First-principles data

crystal	case	functional	remark	solute segregation energy, referenced to a substitutional site in bulk Ir (negative values favour segregation) [eV]
F at the Σ5 (001) twist grain boundary in fcc Ir	substituting on the most compressed Ir site, one solute atom per 0.74 nm²	r2SCAN	this method missed its lab check	-0.52